At the PBEsol level, hexagonal CeThSi₄ (P6/mmm) shows a phonon-limited resistivity at 300 K along the best direction of 13.67 μΩ cm, a ratio of the highest to the lowest resistivity by direction of 2.38, a phonon-limited resistivity at 77 K by Ziman's formula of 1.94 μΩ cm, a rise of the phonon-limited resistivity with temperature at 300 K of 0.41 % per K, a Drude lifetime of the electrons at 300 K of 18.2 fs and a plasma energy in PBEsol of 3.98 eV.
According to PBEsol, rhombohedral Ti₂SnC (titanium tin carbide) (R3m) has a phonon-limited resistivity at 300 K along the best direction of 9.00 μΩ cm, a ratio of the highest to the lowest resistivity by direction of 4.45, a phonon-limited resistivity at 77 K by Ziman's formula of 1.22 μΩ cm, a rise of the phonon-limited resistivity with temperature at 300 K of 0.42 % per K, a Drude lifetime of the electrons at 300 K of 19.6 fs and a plasma energy in PBEsol of 4.54 eV.
At the r2SCAN level, ThPd2 (I4/mmm) shows a phonon-limited resistivity at 300 K along the best direction of 7.18 μΩ cm, a ratio of the highest to the lowest resistivity by direction of 2.37, a phonon-limited resistivity at 77 K by Ziman's formula in r2SCAN of 1.82 μΩ cm, a rise of the phonon-limited resistivity with temperature at 300 K in r2SCAN of 0.34 % per K, a Drude lifetime of the electrons at 300 K in r2SCAN of 25.0 fs and a plasma energy in r2SCAN of 4.69 eV.
At the PBEsol level, cubic Zr₂RuPd (Fm3̄m) shows a phonon-limited resistivity at 300 K along the best direction of 32.06 μΩ cm, a ratio of the highest to the lowest resistivity by direction of 1.00, a phonon-limited resistivity at 77 K by Ziman's formula of 6.49 μΩ cm, a rise of the phonon-limited resistivity with temperature at 300 K of 0.35 % per K, a Drude lifetime of the electrons at 300 K of 4.7 fs and a plasma energy in PBEsol of 5.69 eV.
At the PBEsol level, LiPt2In (I4/mmm) shows a phonon-limited resistivity at 300 K along the best direction of 3.14 μΩ cm, a ratio of the highest to the lowest resistivity by direction of 1.58 and a resistivity at 300 K of a square wire 8 nm wide of 11.2 μΩ cm.
At the PBEsol level, tetragonal V₃IrB₄ (I4̄m2) shows a phonon-limited resistivity at 300 K along the best direction of 36.73 μΩ cm, a ratio of the highest to the lowest resistivity by direction of 1.56, a phonon-limited resistivity at 77 K by Ziman's formula of 7.18 μΩ cm, a rise of the phonon-limited resistivity with temperature at 300 K of 0.38 % per K, a Drude lifetime of the electrons at 300 K of 8.2 fs and a plasma energy in PBEsol of 3.77 eV.
At the PBEsol level, PtZnAl (F-43m) shows a phonon-limited resistivity at 300 K along the best direction of 7.56 μΩ cm, a ratio of the highest to the lowest resistivity by direction of 1.00 and a resistivity at 300 K of a square wire 8 nm wide of 19.4 μΩ cm.
At the PBEsol level, hexagonal Hf₄TeSe (P6̄m2) shows a phonon-limited resistivity at 300 K along the best direction of 37.50 μΩ cm, a ratio of the highest to the lowest resistivity by direction of 9.08, a phonon-limited resistivity at 77 K by Ziman's formula of 10.74 μΩ cm, a rise of the phonon-limited resistivity with temperature at 300 K of 0.35 % per K, a Drude lifetime of the electrons at 300 K of 17.8 fs and a plasma energy in PBEsol of 2.27 eV.
According to PBEsol, orthorhombic CaZn (Cmcm) has a phonon-limited resistivity at 300 K along the best direction of 12.08 μΩ cm, a ratio of the highest to the lowest resistivity by direction of 2.67, a phonon-limited resistivity at 77 K by Ziman's formula of 3.60 μΩ cm, a rise of the phonon-limited resistivity with temperature at 300 K of 0.348 % per K, a Drude lifetime of the electrons at 300 K of 10.7 fs and a plasma energy in PBEsol of 4.96 eV.
According to r2SCAN, orthorhombic Sr₂GeTe (Cmcm) has a phonon-limited resistivity at 300 K along the best direction of 37.85 μΩ cm, a ratio of the highest to the lowest resistivity by direction of 136.06, a phonon-limited resistivity at 77 K by Ziman's formula in r2SCAN of 14.01 μΩ cm, a rise of the phonon-limited resistivity with temperature at 300 K in r2SCAN of 0.35 % per K, a Drude lifetime of the electrons at 300 K in r2SCAN of 18.9 fs and a plasma energy in r2SCAN of 1.86 eV.
According to r2SCAN, tetragonal CeRuPN (P4/nmm) has a phonon-limited resistivity at 300 K along the best direction of 25.04 μΩ cm.
According to PBEsol, trigonal MgPt₂Al₂ (P3̄m1) has a phonon-limited resistivity at 300 K along the best direction of 8.28 μΩ cm, a ratio of the highest to the lowest resistivity by direction of 1.14, a phonon-limited resistivity at 77 K by Ziman's formula of 1.36 μΩ cm, a rise of the phonon-limited resistivity with temperature at 300 K of 0.37 % per K, a Drude lifetime of the electrons at 300 K of 14.3 fs and a plasma energy in PBEsol of 6.30 eV.
According to PBEsol, orthorhombic Pd₂Hg (Immm) has a phonon-limited resistivity at 300 K along the best direction of 2.57 μΩ cm, a ratio of the highest to the lowest resistivity by direction of 1.21, a phonon-limited resistivity at 77 K by Ziman's formula of 0.50 μΩ cm, a rise of the phonon-limited resistivity with temperature at 300 K of 0.351 % per K, a Drude lifetime of the electrons at 300 K of 42.7 fs and a plasma energy in PBEsol of 6.48 eV.
According to PBEsol, tetragonal ThSbAs (P4/nmm) has a phonon-limited resistivity at 300 K along the best direction of 12.50 μΩ cm, a ratio of the highest to the lowest resistivity by direction of 1.84 and a resistivity at 300 K of a square wire 8 nm wide of 38.7 μΩ cm.
According to PBEsol, rhombohedral Ni₃CdBiS₂ (R3̄m) has a phonon-limited resistivity at 300 K along the best direction of 17.67 μΩ cm, a ratio of the highest to the lowest resistivity by direction of 8.50, a phonon-limited resistivity at 77 K by Ziman's formula of 4.32 μΩ cm, a rise of the phonon-limited resistivity with temperature at 300 K of 0.36 % per K, a Drude lifetime of the electrons at 300 K of 16.1 fs and a plasma energy in PBEsol of 3.48 eV.
At the r2SCAN level, hexagonal CaNi₂Zn₃ (P6/mmm) shows a phonon-limited resistivity at 300 K along the best direction of 6.77 μΩ cm, a ratio of the highest to the lowest resistivity by direction of 2.63, a phonon-limited resistivity at 77 K by Ziman's formula in r2SCAN of 1.99 μΩ cm, a rise of the phonon-limited resistivity with temperature at 300 K in r2SCAN of 0.356 % per K, a Drude lifetime of the electrons at 300 K in r2SCAN of 13.2 fs and a plasma energy in r2SCAN of 5.66 eV.
According to PBEsol, tetragonal Sc₂BC₂ (I4/mmm) has a phonon-limited resistivity at 300 K along the best direction of 10.92 μΩ cm, a ratio of the highest to the lowest resistivity by direction of 2.38, a phonon-limited resistivity at 77 K by Ziman's formula of 0.83 μΩ cm, a rise of the phonon-limited resistivity with temperature at 300 K of 0.49 % per K, a Drude lifetime of the electrons at 300 K of 17.2 fs and a plasma energy in PBEsol of 4.00 eV.
According to PBEsol, tetragonal ZrSiTe (zirconium silicon telluride) (P4/nmm) has a phonon-limited resistivity at 300 K along the best direction of 16.42 μΩ cm, a ratio of the highest to the lowest resistivity by direction of 4.31, a phonon-limited resistivity at 77 K by Ziman's formula of 2.62 μΩ cm, a rise of the phonon-limited resistivity with temperature at 300 K of 0.39 % per K, a Drude lifetime of the electrons at 300 K of 49.1 fs and a plasma energy in PBEsol of 2.12 eV.
According to r2SCAN, tetragonal NaMg₃In₂ (P4/mmm) has a phonon-limited resistivity at 300 K along the best direction of 7.91 μΩ cm, a ratio of the highest to the lowest resistivity by direction of 2.68, a phonon-limited resistivity at 77 K by Ziman's formula in r2SCAN of 1.94 μΩ cm, a rise of the phonon-limited resistivity with temperature at 300 K in r2SCAN of 0.35 % per K, a Drude lifetime of the electrons at 300 K in r2SCAN of 10.0 fs and a plasma energy in r2SCAN of 7.01 eV.
According to PBEsol, ε-zirconium dihydride has a phonon-limited resistivity at 300 K along the best direction of 12.82 μΩ cm, a ratio of the highest to the lowest resistivity by direction of 1.06, a phonon-limited resistivity at 77 K by Ziman's formula of 2.11 μΩ cm, a rise of the phonon-limited resistivity with temperature at 300 K of 0.40 % per K, a Drude lifetime of the electrons at 300 K of 26.4 fs and a plasma energy in PBEsol of 3.73 eV.
According to PBEsol, YNi2P2 (I4/mmm) has a phonon-limited resistivity at 300 K along the best direction of 12.22 μΩ cm, a ratio of the highest to the lowest resistivity by direction of 1.52 and a resistivity at 300 K of a square wire 8 nm wide of 25.2 μΩ cm.
According to PBEsol, tetragonal HfCo₂B₂ (I4/mmm) has a phonon-limited resistivity at 300 K along the best direction of 4.63 μΩ cm, a ratio of the highest to the lowest resistivity by direction of 2.30 and a resistivity at 300 K of a square wire 8 nm wide of 10.6 μΩ cm.
According to r2SCAN, Mg3ZrN2 (P-3m1) has a phonon-limited resistivity at 300 K along the best direction of 8.27 μΩ cm, a ratio of the highest to the lowest resistivity by direction of 10.17, a phonon-limited resistivity at 77 K by Ziman's formula in r2SCAN of 1.13 μΩ cm, a rise of the phonon-limited resistivity with temperature at 300 K in r2SCAN of 0.422 % per K, a Drude lifetime of the electrons at 300 K in r2SCAN of 20.8 fs and a plasma energy in r2SCAN of 4.46 eV.
According to PBEsol, hexagonal YPd₃H (P6₃/mmc) has a phonon-limited resistivity at 300 K along the best direction of 5.00 μΩ cm, a ratio of the highest to the lowest resistivity by direction of 5.54, a phonon-limited resistivity at 77 K by Ziman's formula of 1.86 μΩ cm, a rise of the phonon-limited resistivity with temperature at 300 K of 0.373 % per K, a Drude lifetime of the electrons at 300 K of 33.9 fs and a plasma energy in PBEsol of 3.62 eV.